Simulation summary

Within HSE06@PBE, LuNbP$_{2}$I$_{2}$ (space group Pm) (biaxially strained by +4.5% in the (100) plane, cell otherwise fixed) is found to have a calculated energy gap of 1.8 eV.